chromium disulfide (R3m), (0001) surface plane, outermost layer S, subsurface Cr, from the bulk band edges
functional: r2SCAN+rVV10
E_vac − E_VBM: 6.3 eV

KNaTeO3·3H2O (P31c), (11-20) surface, ending in H (out of OH) over O2H (out of O3H), H and O, from the bulk band edges
functional: r2SCAN
E_vac − E_VBM: 5.5 eV